DD-RSH-CAM predicts that interstitial Pd in GeSi3 (P-4m2) (an ordered alloy) has a distance from the Pd atom to its nearest neighbour, Si (charge 0) of 2.42 Å.
r2SCAN predicts that the point defect Pd_Si in c-Si has a distance from the Pd atom to its nearest neighbour, Si (charge 0) of 2.32 Å and a displacement of the Pd atom from the lattice site (charge 0) of 0.24 Å.